First-principles data

Calculations on a defect pair of an O interstitial and a substitutional Si impurity at the Ga site in IGZO (P2/m, monoclinic) (cation-ordered supercell, global-minimum configuration found per charge state) with HSE (remark: not checked against measurements) yield a formation energy change ΔE_form at the VBM for defect charge +1 and a -1.5% hydrostatic change in cell volume of 92 meV, a formation energy change ΔE_form at the VBM for defect charge +1 and a +1.5% hydrostatic change in cell volume of -85 meV, a formation energy at -2% (001) biaxial strain relative to the unstrained crystal, charge state +1, Fermi level at the valence band maximum of -162 meV, a formation energy at +2% (001) biaxial strain relative to the unstrained crystal, charge state +1, Fermi level at the valence band maximum of 120 meV, a ΔE^f (q = +1, EF = Ev, σ ∥ [100], ε = -1%) of 18 meV and a ΔE^f (q = +1, EF = Ev, σ ∥ [100], ε = +1%) of -20 meV.